Computed values

At the r2SCAN level, HfPd<sub>6</sub>Ga in P4/mmm, tetragonal shows a ħω_p of 3.64 eV, a root mean square (RMS) electron velocity on the Fermi surface of 4.86 ×10⁵ m/s, a ρλ of 21.7 ×10⁻¹⁶ Ω m², a minimum plasma energy ħω_p of 3.40 eV, a largest principal plasma frequency of 3.75 eV and a ρλ product along the best axis of 21.6 ×10⁻¹⁶ Ω m².
At the r2SCAN level, LaRuAl<sub>4</sub>Ge<sub>2</sub> in P4/mmm, tetragonal shows a ħω_p of 3.05 eV, a root mean square (RMS) electron velocity on the Fermi surface of 4.97 ×10⁵ m/s, a ρλ of 28.4 ×10⁻¹⁶ Ω m², a minimum plasma energy ħω_p of 2.27 eV, a largest principal plasma frequency of 3.37 eV and a ρλ product along the best axis of 23.9 ×10⁻¹⁶ Ω m².
According to r2SCAN, monoclinic Ni<sub>4</sub>B<sub>3</sub> has a ħω_p of 2.97 eV, a root mean square (RMS) electron velocity on the Fermi surface of 2.68 ×10⁵ m/s, a ρλ of 16.5 ×10⁻¹⁶ Ω m², a minimum plasma energy ħω_p of 2.70 eV, a largest principal plasma frequency of 3.26 eV and a ρλ product along the best axis of 14.8 ×10⁻¹⁶ Ω m².
According to r2SCAN, Ba3PtAg in Cmmm has a ħω_p of 1.58 eV, a root mean square (RMS) electron velocity on the Fermi surface of 2.85 ×10⁵ m/s, a ρλ of 61.5 ×10⁻¹⁶ Ω m², a minimum plasma energy ħω_p of 1.52 eV, a largest principal plasma frequency of 1.62 eV and a ρλ product along the best axis of 58.6 ×10⁻¹⁶ Ω m².
At the r2SCAN level, Pd<sub>5</sub>ZnIn<sub>2</sub> in Pbam, orthorhombic shows a ħω_p of 4.01 eV, a root mean square (RMS) electron velocity on the Fermi surface of 6.61 ×10⁵ m/s, a ρλ of 21.6 ×10⁻¹⁶ Ω m², a minimum plasma energy ħω_p of 3.82 eV, a largest principal plasma frequency of 4.36 eV and a ρλ product along the best axis of 19.6 ×10⁻¹⁶ Ω m².
According to r2SCAN, DyHg2 in P6/mmm has a ħω_p of 5.51 eV, a root mean square (RMS) electron velocity on the Fermi surface of 7.35 ×10⁵ m/s, a ρλ of 12.6 ×10⁻¹⁶ Ω m², a minimum plasma energy ħω_p of 4.77 eV, a largest principal plasma frequency of 6.76 eV and a ρλ product along the best axis of 8.27 ×10⁻¹⁶ Ω m².
At the r2SCAN level, Pd12AuSn3 in P4/mmm shows a ħω_p of 3.03 eV, a root mean square (RMS) electron velocity on the Fermi surface of 2.60 ×10⁵ m/s, a ρλ of 16.2 ×10⁻¹⁶ Ω m², a minimum plasma energy ħω_p of 2.79 eV, a largest principal plasma frequency of 3.14 eV and a ρλ product along the best axis of 15.8 ×10⁻¹⁶ Ω m².
At the r2SCAN level, CrFeNi2 in P4/mmm shows a ħω_p of 3.57 eV, a root mean square (RMS) electron velocity on the Fermi surface of 3.11 ×10⁵ m/s, a ρλ of 13.2 ×10⁻¹⁶ Ω m², a minimum plasma energy ħω_p of 2.28 eV, a largest principal plasma frequency of 4.06 eV and a ρλ product along the best axis of 10.3 ×10⁻¹⁶ Ω m².
According to r2SCAN, SrRhZn<sub>2</sub>Ga in P4/mmm, tetragonal has a ħω_p of 3.10 eV, a root mean square (RMS) electron velocity on the Fermi surface of 4.76 ×10⁵ m/s, a ρλ of 28.5 ×10⁻¹⁶ Ω m², a minimum plasma energy ħω_p of 3.00 eV, a largest principal plasma frequency of 3.31 eV and a ρλ product along the best axis of 25.5 ×10⁻¹⁶ Ω m².
According to r2SCAN, Pa2H2SeS in P-3m1 has a ħω_p of 1.83 eV, a root mean square (RMS) electron velocity on the Fermi surface of 1.86 ×10⁵ m/s, a ρλ of 29.4 ×10⁻¹⁶ Ω m², a minimum plasma energy ħω_p of 1.10 eV, a largest principal plasma frequency of 2.10 eV and a ρλ product along the best axis of 23.0 ×10⁻¹⁶ Ω m².
At the r2SCAN level, Fe<sub>4</sub>GeAs<sub>3</sub> in Pm, monoclinic shows a ħω_p of 2.14 eV, a root mean square (RMS) electron velocity on the Fermi surface of 2.27 ×10⁵ m/s, a ρλ of 26.2 ×10⁻¹⁶ Ω m², a minimum plasma energy ħω_p of 1.40 eV, a largest principal plasma frequency of 2.63 eV and a ρλ product along the best axis of 17.7 ×10⁻¹⁶ Ω m².
According to r2SCAN, Ca<sub>2</sub>Au<sub>7</sub>Ge<sub>2</sub> in C2/m, monoclinic has a ħω_p of 4.46 eV, a root mean square (RMS) electron velocity on the Fermi surface of 6.70 ×10⁵ m/s, a ρλ of 17.4 ×10⁻¹⁶ Ω m², a minimum plasma energy ħω_p of 3.39 eV, a largest principal plasma frequency of 5.23 eV and a ρλ product along the best axis of 13.2 ×10⁻¹⁶ Ω m².
At the r2SCAN level, YBi<sub>2</sub>O<sub>4</sub>Te in P4/mmm, tetragonal shows a ħω_p of 3.17 eV, a root mean square (RMS) electron velocity on the Fermi surface of 7.62 ×10⁵ m/s, a ρλ of 37.8 ×10⁻¹⁶ Ω m², a minimum plasma energy ħω_p of 0.31 eV, a largest principal plasma frequency of 3.88 eV and a ρλ product along the best axis of 25.3 ×10⁻¹⁶ Ω m².
At the r2SCAN+U level, Ba4LaMn3O12 in R-3m shows a ħω_p of 0.74 eV, a root mean square (RMS) electron velocity on the Fermi surface of 0.78 ×10⁵ m/s, a ρλ of 79.3 ×10⁻¹⁶ Ω m², a minimum plasma energy ħω_p of 0.57 eV, a largest principal plasma frequency of 0.81 eV and a ρλ product along the best axis of 67.9 ×10⁻¹⁶ Ω m².
At the r2SCAN level, Ca2Ga5Al3 in P-4m2 shows a ħω_p of 4.68 eV, a root mean square (RMS) electron velocity on the Fermi surface of 9.65 ×10⁵ m/s, a ρλ of 23.4 ×10⁻¹⁶ Ω m², a minimum plasma energy ħω_p of 2.32 eV, a largest principal plasma frequency of 5.49 eV and a ρλ product along the best axis of 17.3 ×10⁻¹⁶ Ω m².
At the r2SCAN level, RhPdP in P4/nmm shows a ħω_p of 2.97 eV, a root mean square (RMS) electron velocity on the Fermi surface of 5.25 ×10⁵ m/s, a ρλ of 32.1 ×10⁻¹⁶ Ω m², a minimum plasma energy ħω_p of 2.96 eV, a largest principal plasma frequency of 2.97 eV and a ρλ product along the best axis of 29.9 ×10⁻¹⁶ Ω m².